First-principles data

[ωB97M-V//PBE0-D3(BJ)] gas-phase reaction ZrF4 + NH3 → ZrF3(NH2) + HF (remark: not checked against measurements): reaction enthalpy ΔHr at T = 298 K = 111.7 kJ mol⁻¹, ΔrG (298 K, 1 bar) = 102 kJ mol⁻¹, ΔrG (500 K, 1 bar) = 96 kJ mol⁻¹, ΔrG (700 K, 1 bar) = 89 kJ mol⁻¹
[r²SCAN+rVV10] β-Ga₂O₃ film (C2/m phase, (2̄01) orientation, free-standing, 6 cation layers), indexed on a 12.2 × 3.0 × 5.8 Å cell, 2×1 cell, with 1 × (3 O replaced by 2 N) on each face per 45 Å² cell (remark: not checked against measurements): surface formation energy (mean of both faces, relative to the crystal and free NH3 and H2O at 0 K) = 2.7 J/m², energy relative to the bulk β (C2/m) phase and free NH3 and H2O at 0 K = 630.5 meV per cation, ΔE per 3 O → 2 N substitution (vs. bare film, NH₃ in, H₂O out, negative if favorable) = 3.952 eV, absolute electrostatic potential energy difference between the vacuum regions on either side of the slab = 0.00 eV, change in ionization potential relative to the bare film (from the bulk VBM, averaged over both surfaces) = -0.78 eV
[r²SCAN+rVV10] bare tungsten(110), HfCl4 adsorbed on a full inhibitor layer of butyl(dimethylamino)dimethylsilane (bound by SiMe2(nBu)(NMe2) → SiC8H20N* + ½ H2; 2.0 per nm²), 1.48 nm² supercell: nearest-neighbour distance from the molecule's Cl to inhibitor H = 2.76 Å, precursor Hf height above the top non-hydrogen atom of the undisturbed layer = -0.1 Å, total Bader charge of the adsorbed molecule = -0.05 e
[ωB97X-D3(BJ)] gaseous TiCl3, name: titanium trichloride: zero-point energy = 0.105 eV
[ωB97M-V/SMD//B3LYP-D4] second transition state in the aqueous cleavage of the Si-Sb bond of SiH2(OH)-SbH2 (a cluster model of antimony-doped silicon) by F⁻, 3 further explicit waters, etchant at 1 mol/L, associative path; at this point: Si-Sb breaks: Si-Sb WBO (bond to leaving group) = 0.34, IAO atomic charge at the Si centre = 1.29 e, charge of the departing Sb atom in the intrinsic atomic orbital basis = -0.48 e
[r²SCAN+rVV10] free-standing (011) slab of polar orthorhombic (Pca21) HfO₂ with 7 cation layers, polar along c, both faces bare (remark: the same calculation in HSE06 missed its lab check; it may have no barrier to the lower form; only metastable; the k-mesh can miss a band edge): ionisation energy I from bulk Ev at the surface with positive bound charge = 5.39 eV, ionization energy from the bulk VBM at the negative polar surface = 7.46 eV
[HSE06 on r²SCAN geometries] amorphous Ga-Zn mixed oxide with a molar Ga-to-Zn ratio of 1:5, Ga atom (neighbours O at 1.81, 1.84, 1.87 and 1.89 Å; nearest metal Zn at 2.84 Å; 4.74 Å from the defect) at an O vacancy (charge +1; the missing O was bonded to 1 Ga and 2 Zn; nearest metals Zn at 1.5 Å, Zn at 1.8 Å, Ga at 2.9 Å, Zn at 3.0 Å and Zn at 3.5 Å) (remark: not checked against measurements; a learned potential made the glass; it may ionize in a larger cell; this method's Ga and In couplings were 30 to 70% too small in two measured radicals; the isotropic part lacks core polarization; this form is never the stable one in HSE06): ⁶⁹Ga Fermi-contact hyperfine constant = 70.1 MHz, ⁶⁹Ga hyperfine tensor principal component with the smallest absolute value = 67.8 MHz, ⁶⁹Ga hyperfine tensor eigenvalue of second-largest magnitude = 67.8 MHz, largest-magnitude principal value of the ⁶⁹Ga hyperfine tensor = 74.8 MHz
[r²SCAN+rVV10] perovskite BaTiO3 with 7 Zr for Ti in 8 formula units, one quasi-random cell, stress-free, space group P1, pseudocubic axes a ≤ b ≤ c (remark: this method missed its lab check; functionals disagree on whether it's polar; the cell is polar, so this may be a frozen ferroelectric's response; its symmetry isn't settled): soft-mode frequency along the a axis = 67 cm-1, soft-mode wavenumber along b = 65 cm-1, soft TO mode frequency for E ∥ c = 65 cm-1, fractional soft-mode contribution to ε_ion along a = 0.56, relative contribution of the soft mode to the lattice dielectric constant along b = 0.33, soft-mode fraction of the ionic dielectric tensor component ε_ion,cc = 0.56
[r²SCAN+rVV10 on rescaled rev-vdW-DF2 geometries] one Ga atom filling a single Si vacancy 3.0 Å beneath the Co/Si-terminated (100) facet of CoSi (remark: the same calculation in rev-vdW-DF2 missed its lab check on pure metals; the slab may have a lower magnetic state): energy of the impurity at this site relative to the same kind of site 4.4 Å deep (negative means more stable here) = 0.01 eV
[RPBE] Σ11 (113)[1-10] symmetric tilt grain boundary in CsCl-type IrAl (remark: not checked against measurements): work of separation, W_sep = 3.10 J/m²
[PBEsol] Ce-alloyed polar Pca2₁ Hf₀.₅Zr₀.₅O₂ with Ce on 6.25% of cation sites, +1% biaxial strain relative to the polar phase's (001) plane, lowest-energy orientation for this phase, one Hf₁₅Zr₁₅Ce₂O₆₄ SQS cell (remark: not checked against measurements): ΔE relative to the polar Pca2_1 film = -4.2 meV per formula unit
[r²SCAN+rVV10] amorphous SiBCN with 8% H (modelled as Si28B24N54C8H10), one H2O molecule, at one cell's bottleneck, in a ring of 3 Si, 4 B, 1 C and 6 N atoms, centred 1.63 Å from the nearest atom of the undisturbed glass, closest contact H to N 1.64 Å (remark: the glass is a bond-switching model; for the intact gas, which may also react with the glass): jump distance = 4.0 Å, maximum net displacement of a glass atom in the jump over the barrier = 0.7 Å, single-hop migration barrier from the shallower site (coarser settings) = 0.89 eV, ETS − E(deeper site) for that single hop at coarser settings = 1.38 eV
[r²SCAN ΔSCF on r²SCAN+rVV10 geometries] O-precovered Ru(0001) (0.25 ML, hcp sites, 2×2), C atom (in C2H6N; bonded to 3 H and N; C-N 1.47 Å) of the adsorbed product of the step Hf(NMe2)4 → Hf(NMe2)3* + NMe2*, coverage 0.99 × 10¹⁴ cm⁻² (remark: not checked against measurements; the product may have lower forms): BE(C 1s) + Φ(adsorbate-free surface) − BE(C 1s, C bonded to 3 H and N in Hf(NMe2)4 gas) = -0.53 eV, C 1s core-level shift in the initial-state approximation, referenced to C bonded to 3 H and N in gaseous tetrakis(dimethylamido)hafnium and vacuum-aligned by adding the adsorbate-free surface's work function = 1.65 eV, final-state (screening) part of the C 1s shift (relative to C bonded to 3 H and N in gaseous Hf(NMe2)4, after adding the adsorbate-free surface's work function) = -2.18 eV
[r2SCAN] tetragonal copper dialuminide (I4/mcm, #140), substrate-free layer, 2.9 nm thick, parallel to the (100) plane, [001] transport at 300 K, 29-atomic-layer slab with two Al-terminated surfaces, each cleaved 1.09 Å above the underlying Al layer, from projections onto atom-centered spheres: G_layer/G_total (ballistic, layer 1 from the top, Al) = 2.2 %, G_layer/G_total (ballistic, layer 2 from the top, Al) = 2.4 %, G_layer/G_total (ballistic, layer 3 from the top, Cu) = 5.7 %, G_layer/G_total (ballistic, layer 4 from the top, Al) = 2.1 %, G_layer/G_total (ballistic, layer 5 from the top, Al) = 2.4 %, G_layer/G_total (ballistic, layer 6 from the top, Cu) = 5.9 %
[HSE06 on r²SCAN geometries] underdense amorphous InGaZnO₄ of density 4.75 g/cm³, O atom (bonded to 4 Zn; 2.63 Å from the defect) at an O vacancy holding one H (charge -1; as H on metal; the missing O was bonded to 1 In and 2 Ga; nearest metals Ga at 1.6 Å, Ga at 1.8 Å, In at 2.3 Å, Zn at 3.2 Å and Zn at 3.2 Å) (remark: such values missed their lab check; a learned potential made the glass; metals trap two of the electrons, and in HSE06 such forms are almost never as stable as charge +1): ¹⁷O quadrupole coupling C_Q (eQV_zz/h) = 3.09 MHz
[scalar-relativistic PBE0] two-atom system of uncharged Mn and W in free space, pair energy minus the sum of the isolated-atom energies, lowest state found (remark: not checked against measurements): interatomic potential at 0.7 Å = 673.7 eV, interatomic potential at 0.8 Å = 373.1 eV, interatomic potential at 0.9 Å = 211.8 eV
[transition-state theory on r²SCAN+rVV10] amorphous SiO2 with 4.1 OH per nm², reaction O-[C6H15Si]* + MoCl5 → O-MoCl4* + [C6H15Si]Cl at a full inhibitor layer of butyl(dimethylamino)dimethylsilane (bound by SiMe2(nBu)(NMe2) + H* → SiC6H15* + C2H7N; 2.1 per nm²), 1.45 nm² cell, gas at 10 Pa (remark: not checked against measurements; an unconfirmed saddle; one patch of a glass that a learned potential made; the separated products may be too high; the slab has a lower form; with estimated vibrations): base-10 logarithm of the per-site net rate in s⁻¹ at 250 °C, assuming no competing reactions = -17.1, base-10 logarithm of the per-site net rate in s⁻¹ at 400 °C, assuming no competing reactions = -13.4, base-10 logarithm of the per-site net rate in s⁻¹ at 550 °C, assuming no competing reactions = -11.1
[ωB97M-V//r²SCAN+rVV10] Si(111) covered by 1 ML Cl (one per top Si atom), etch step (*Si)3SiCl + H2O(g) + H2O(g) → (*Si)3Si(OH) + HCl(g) + H2O(g) (H2O replacing Cl, with a second H2O as the proton's relay), 1.15 nm² surface cell (remark: r2SCAN+rVV10 missed its lab check on barriers): energy barrier from the adsorbed state = 0.86 eV, energy of the transition state relative to the isolated reactants = 0.41 eV, reverse barrier height referenced to the adsorbed products = 0.87 eV, effective activation energy Ea,eff (largest uphill climb from any state to a later one, desorption included) = 0.99 eV
[r²SCAN+rVV10//rev-vdW-DF2] adsorbed layer of fluorine atoms on the N termination of epsilon-TaN(101̄1), surface cell area 1.12 nm² (remark: not checked against measurements; the surface itself rearranges; at best metastable in rev-vdW-DF2; lies above a mixture of thinner and denser layers in rev-vdW-DF2): E_form per adsorbate (mean, 16.1 nm⁻², F₂(g) reference) = -4.23 eV
[r²SCAN on HSE06 geometries] alpha-Al2O3 (R-3c), interstitial H, charge 0, spin 1/2, about S6 symmetry, nucleus: Al with 6 O at 1.85 to 1.97 Å, 5.51 Å from the atom with the most spin, mean of 6 alike (remark: this charge is never the stable one): e²qQ/h of ²⁷Al = 1.89 MHz, site spin magnetisation (Voronoi-cell integration) = 0.000 electrons
[r²SCAN+rVV10//rev-vdW-DF2] reaction Co(Me-amd)2(g) + 2/3 Si3H8(g) → CoSi2(s) + HMe-amd(g) + CH3NCNCH3(g) + 1/2 C2H4(g) + 8/3 H2(g), HMe-amd: N,N'-dimethylacetamidine, Me-amd: N,N'-dimethylacetamidinate (remark: this method missed its lab check, putting depositions too far uphill): ΔE_elec of reaction = -1.14 eV, thermodynamic driving force as ΔG of reaction at 200 °C, each gas at 1 bar = -3.19 eV, thermodynamic driving force as ΔG of reaction at 300 °C, each gas at 1 bar = -3.58 eV, thermodynamic driving force as ΔG of reaction at 400 °C, each gas at 1 bar = -3.97 eV
[HSE06 on r²SCAN+rVV10 geometries] substrate-free Hf₀.₅Zr₀.₅O₂ film 4 cation layers thick, cut parallel to the (001) plane of the tetragonal P42/nmc crystal, indexed with a = 3.6 Å, b = 3.6 Å, c = 5.2 Å, alternating Hf/Zr layers, no adsorbates (remark: not checked against measurements; it may have no barrier to the lower form; only metastable; the k-mesh can miss a band edge): bulk-referenced electron affinity (average of the two surfaces) = 2.87 eV
[rev-vdW-DF2//PBE0-D3(BJ)] gas-phase reaction Sc(Me-amd)Cp2 → Sc(CH3NC(CH3)NCH2)Cp2 + H, Me-amd: N,N'-dimethylacetamidinate (remark: not checked against measurements): reaction enthalpy ΔrH at T = 298 K = 342.3 kJ mol⁻¹
[r²SCAN+rVV10] otherwise clean GaAs(111)A-2×2, reaction C2H5* → H* + C2H4(g) (β-hydride elimination; the group's β H atom goes to a surface Ga atom that is two bonds from its site) at two bonded surface atoms (Ga-C2H5 and bare As), 1.66 nm² surface cell: Bader atomic charge Q(H) of the reacting atom in the transition-state structure = -0.29 e